Computed values

Compound  Case  Functional  Result
second intermediate in the aqueous cleavage of the Si-N bond of Si(NH2)2F-NH2 (a cluster model of silicon nitride) by acid hydrolysis with H3O⁺  3 further explicit waters, etchant at 1 mol/L, associative path; at this point: adduct  B3LYP-D4/C-PCM  internuclear distance of the scissile Si–N bond to the leaving group 1.958 Å; length of the new Si-O bond 1.851 Å; angle between the newly formed bond and the leaving-group bond 175 degrees
first transition state in the aqueous cleavage of the Si-N bond of Si(OH)3-NH2 (a cluster model of silicon nitride) by water (helped by ethylenediamine)  3 further explicit waters, etchant at 1 mol/L, associative path; at this point: Si-O forms and H transfer  B3LYP-D4/C-PCM  internuclear distance of the scissile Si–N bond to the leaving group 1.917 Å; imaginary frequency (absolute value) 168 cm-1; internuclear distance of the nascent Si–O bond 2.265 Å; bond angle between the attacking and departing groups 172 degrees
first transition state in the aqueous cleavage of the Si-N bond of Si(SiH3)2(NH2)-NHSiH3 (a cluster model of silicon-rich nitride) by acid hydrolysis with H3O⁺  3 further explicit waters, etchant at 1 mol/L, associative path; at this point: Si-O forms and H transfer  B3LYP-D4/C-PCM  internuclear distance of the scissile Si–N bond to the leaving group 1.740 Å; imaginary frequency (absolute value) 547 cm-1; internuclear distance of the nascent Si–O bond 1.903 Å; bond angle between the attacking and departing groups 93 degrees
the gas-phase reaction Si(CH3)3(NHSi(CH3)3) + cyclo[OSiH2OSiH2OSiH2] → Si(CH3)3(NHSiH2OSiH2OSiH2OSi(CH3)3)  second reactant: a molecular model of a siloxane ring of three Si; surface modeled: silica  ωB97X-D3(BJ)  reacting Si-N bond length in reactant 1 1.73 Å; Mayer bond order (MBO) of the reactive Si–N bond in the first reactant 1.08; partial charge on the reacting silicon atom of the first reactant (Hirshfeld) 0.42 e; Si–O bond length (reacting bond, second reactant) 1.64 Å; Mayer bond order in reactant 2 of the Si–O bond involved in the reaction 1.11; Si Hirshfeld charge (reaction site, second reactant) 0.51 e
the second transition state in the aqueous cleavage of the Si-N bond of Si(OH)2-NH in the ring Si(OH)2NH(SiH2NH)3 (a cluster model of silicon nitride) by HF with H3O⁺  3 further explicit waters, etchant at 1 mol/L, its parts already together, associative path; at this point: Si-N breaks  B3LYP-D4/C-PCM  internuclear distance of the scissile Si–N bond to the leaving group 2.404 Å; imaginary frequency (absolute value) 188 cm-1
second intermediate in the aqueous cleavage of the Si-N bond of SiCl(OH)2-NHSiH3 (a cluster model of nitride with leftover Cl) by water (helped by H3PO4)  3 further explicit waters, etchant at 1 mol/L, associative path; at this point: adduct  B3LYP-D4/C-PCM  internuclear distance of the scissile Si–N bond to the leaving group 1.908 Å
first transition state in the aqueous cleavage of the Si-N bond of Si(SiH3)(NH2)2-NHSiH3 (a cluster model of silicon-rich nitride) by HF  3 further explicit waters, etchant at 1 mol/L, associative path; at this point: Si-F forms  B3LYP-D4/C-PCM  internuclear distance of the scissile Si–N bond to the leaving group 1.720 Å; imaginary frequency (absolute value) 95 cm-1; internuclear distance of the nascent Si–F bond 2.181 Å; bond angle between the attacking and departing groups 84 degrees
fourth transition state in the aqueous cleavage of the Si-N bond of Si(NH2)2(OH)-N(SiH3)2 (a cluster model of silicon nitride) by water (helped by H3PO4)  3 further explicit waters, etchant at 1 mol/L, associative path; at this point: H transfer  B3LYP-D4/C-PCM  internuclear distance of the scissile Si–N bond to the leaving group 1.814 Å; imaginary frequency (absolute value) 686 cm-1
second transition state in the aqueous cleavage of the Si-N bond of Si(NH2)2-NH in the ring Si(NH2)2NH(SiH2NH)2 (a cluster model of silicon nitride) by acid hydrolysis with H3O⁺  3 further explicit waters, etchant at 1 mol/L, associative path; at this point: 2 H transfers  B3LYP-D4/C-PCM  internuclear distance of the scissile Si–N bond to the leaving group 1.774 Å; imaginary frequency (absolute value) 381 cm-1
the fourth transition state in the aqueous cleavage of the Si-N bond of Si(NH2)3-N(CH3)SiH3 (a cluster model of SiCN) by water (helped by H3PO4)  3 further explicit waters, etchant at 1 mol/L, associative path; at this point: Si-O forms  B3LYP-D4/C-PCM  internuclear distance of the scissile Si–N bond to the leaving group 1.710 Å; imaginary frequency (absolute value) 70 cm-1; internuclear distance of the nascent Si–O bond 3.145 Å; bond angle between the attacking and departing groups 162 degrees
fourth transition state in the aqueous cleavage of the Si-N bond of Si(NHSiH3)2F-NHSiH3 (a cluster model of silicon nitride) by acid hydrolysis with H3O⁺  3 further explicit waters, etchant at 1 mol/L, associative path; at this point: Si-N breaks  B3LYP-D4/C-PCM  internuclear distance of the scissile Si–N bond to the leaving group 2.612 Å; imaginary frequency (absolute value) 98 cm-1
second intermediate in the aqueous cleavage of the Si-N bond of Si(NH2)2F-NHSiH3 (a cluster model of silicon nitride) by acid hydrolysis with H3O⁺  6 further explicit waters, etchant at 1 mol/L, associative path; at this point: adduct  B3LYP-D4/C-PCM  internuclear distance of the scissile Si–N bond to the leaving group 1.728 Å; length of the new Si-O bond 1.690 Å; angle between the newly formed bond and the leaving-group bond 119 degrees
the first transition state in the aqueous cleavage of the Si-N bond of Si(OSiH3)2(NH2)-NHSiH3 (a cluster model of silicon oxynitride) by HF with H3O⁺  3 further explicit waters, etchant at 1 mol/L, its parts already together, associative path; at this point: Si-F forms and 2 H transfers  B3LYP-D4/C-PCM  internuclear distance of the scissile Si–N bond to the leaving group 1.687 Å; imaginary frequency (absolute value) 117 cm-1; internuclear distance of the nascent Si–F bond 2.457 Å; bond angle between the attacking and departing groups 79 degrees
second intermediate in the aqueous cleavage of the Si-N bond of Si(NHSiH3)2F-NHSiH3 (a cluster model of silicon nitride) by H2O2 (keeping its O-O bond)  3 further explicit waters, etchant at 1 mol/L, associative path; at this point: adduct  B3LYP-D4/C-PCM  internuclear distance of the scissile Si–N bond to the leaving group 1.724 Å; length of the new Si-O bond 1.794 Å; angle between the newly formed bond and the leaving-group bond 88 degrees
fourth transition state in the aqueous cleavage of the Si-N bond of Si(NHSiH3)2F-NHSiH3 (a cluster model of silicon nitride) by water (helped by H2PO4⁻)  3 further explicit waters, etchant at 1 mol/L, associative path; at this point: Si-N breaks  B3LYP-D4/C-PCM  internuclear distance of the scissile Si–N bond to the leaving group 2.646 Å; imaginary frequency (absolute value) 80 cm-1
the fifth intermediate in the aqueous cleavage of the Si-N bond of Si(NH2)3-NHSi(CH3)3 (a cluster model of SiCN) by water (helped by H3PO4)  3 further explicit waters, etchant at 1 mol/L, associative path; at this point: adduct  B3LYP-D4/C-PCM  internuclear distance of the scissile Si–N bond to the leaving group 1.776 Å